Computed values

Ni5Ir4Si4 (space group I4/m)
functional: DFT (r2SCAN)
interband ε2 (0.5 eV): 68
interband ε2 (0.75 eV): 50
interband ε2 (1 eV): 38
interband ε2 (1.25 eV): 33
interband ε2 (1.5 eV): 31
interband ε2 (2 eV): 21

Ti2RhCu (space group #139)
functional: DFT (r2SCAN)
interband ε2 (0.5 eV): 74
interband ε2 (0.75 eV): 62
interband ε2 (1 eV): 46
interband ε2 (1.25 eV): 31
interband ε2 (1.5 eV): 24
interband ε2 (2 eV): 13

Sr2NiAuSn4 (space group #38)
functional: DFT (r2SCAN)
interband ε2 (3 eV): 15
interband ε2 (5 eV): 6.5

Sc4RhIn12 (space group Im-3m)
functional: DFT (r2SCAN)
interband ε2 (0.5 eV): 85
interband ε2 (0.75 eV): 77
interband ε2 (1 eV): 54
interband ε2 (1.25 eV): 32
interband ε2 (1.5 eV): 26
interband ε2 (2 eV): 22

Ag2Au2Sb (space group #127)
functional: DFT (r2SCAN)
interband ε2 (3 eV): 8.5
interband ε2 (5 eV): 4.2

HfRu6Ga5 (space group #65)
functional: DFT (r2SCAN)
interband ε2 (3 eV): 14
interband ε2 (5 eV): 9.3

Sc3Ni4Si4 (space group #71)
functional: DFT (r2SCAN)
interband ε2 (3 eV): 15
interband ε2 (5 eV): 9.9

Nb3Ir2Pt (space group #123)
functional: DFT (r2SCAN)
interband ε2 (0.5 eV): 40
interband ε2 (0.75 eV): 23
interband ε2 (1 eV): 22
interband ε2 (1.25 eV): 25
interband ε2 (1.5 eV): 24
interband ε2 (2 eV): 29

MgHf2Ag (space group #99)
functional: DFT (r2SCAN)
interband ε2 (0.5 eV): 29
interband ε2 (0.75 eV): 34
interband ε2 (1 eV): 31
interband ε2 (1.25 eV): 30
interband ε2 (1.5 eV): 33
interband ε2 (2 eV): 25

Sr2Au5Si3 (space group Ibam)
functional: DFT (r2SCAN)
interband ε2 (0.5 eV): 111
interband ε2 (0.75 eV): 64
interband ε2 (1 eV): 38
interband ε2 (1.25 eV): 25
interband ε2 (1.5 eV): 20
interband ε2 (2 eV): 15

LiLuCu2As2 (space group #164)
functional: DFT (r2SCAN)
interband ε2 (0.5 eV): 0.68
interband ε2 (0.75 eV): 4.4
interband ε2 (1 eV): 12
interband ε2 (1.25 eV): 14
interband ε2 (1.5 eV): 17
interband ε2 (2 eV): 18

Sc2CO (space group #166)
functional: DFT (r2SCAN)
interband ε2 (3 eV): 6.5
interband ε2 (5 eV): 7.2

V5Si (space group Cmmm)
functional: DFT (r2SCAN)
interband ε2 (0.5 eV): 82
interband ε2 (0.75 eV): 68
interband ε2 (1 eV): 48
interband ε2 (1.25 eV): 31
interband ε2 (1.5 eV): 26
interband ε2 (2 eV): 23

CaNi4B4 (space group #86)
functional: DFT (r2SCAN)
interband ε2 (3 eV): 9.4
interband ε2 (5 eV): 6.6

La8RuRh2 (space group #12)
functional: DFT (r2SCAN)
interband ε2 (0.5 eV): 81
interband ε2 (0.75 eV): 55
interband ε2 (1 eV): 40
interband ε2 (1.25 eV): 31
interband ε2 (1.5 eV): 27
interband ε2 (2 eV): 18

Hf6ZnBi2 (space group P-62m)
functional: DFT (r2SCAN)
interband ε2 (0.5 eV): 24
interband ε2 (0.75 eV): 28
interband ε2 (1 eV): 29
interband ε2 (1.25 eV): 29
interband ε2 (1.5 eV): 20
interband ε2 (2 eV): 22

Y4Ir2Au (space group #166)
functional: DFT (r2SCAN)
interband ε2 (3 eV): 9.0
interband ε2 (5 eV): 11

LaMgPt4Al2 (space group #166)
functional: DFT (r2SCAN)
interband ε2 (0.5 eV): 51
interband ε2 (0.75 eV): 54
interband ε2 (1 eV): 55
interband ε2 (1.25 eV): 36
interband ε2 (1.5 eV): 34
interband ε2 (2 eV): 20

Nb2Ni3Ga (space group #194)
functional: DFT (r2SCAN)
interband ε2 (0.5 eV): 66
interband ε2 (0.75 eV): 68
interband ε2 (1 eV): 54
interband ε2 (1.25 eV): 42
interband ε2 (1.5 eV): 32
interband ε2 (2 eV): 29

SrSbAs (space group #8)
functional: r²SCAN+rVV10
interband ε2 (3 eV): 16
interband ε2 (5 eV): 9.8

Ru5Al6Ge (space group #71)
functional: DFT (r2SCAN)
interband ε2 (3 eV): 12
interband ε2 (5 eV): 8.7

AgZn3Ga (space group Cmcm)
functional: DFT (r2SCAN)
interband ε2 (3 eV): 12
interband ε2 (5 eV): 2.4

Mg6AuSn (space group #123)
functional: DFT (r2SCAN)
interband ε2 (3 eV): 9.3
interband ε2 (5 eV): 2.4

AgAu8Zn6 (space group R-3)
functional: DFT (r2SCAN)
interband ε2 (0.5 eV): 117
interband ε2 (0.75 eV): 78
interband ε2 (1 eV): 56
interband ε2 (1.25 eV): 43
interband ε2 (1.5 eV): 29
interband ε2 (2 eV): 13